Compound  Case  Method  Remark  d(Ga-Cl) in the product for the intended bond [Å]
(0001)-oriented GaN whose top Ga sites are 75% OH-covered and otherwise H2O-covered  etch step *Ga + *OH + HCl(g) + H2O(g) → *Ga-Cl + H2O(g) + H2O(g) (HCl turning OH into H2O, with H2O as the proton's relay), 1.05 nm² surface cell  r2SCAN+rVV10  the polar slab has an unscreened field; the surface is metastable, as it has a lower form  3.82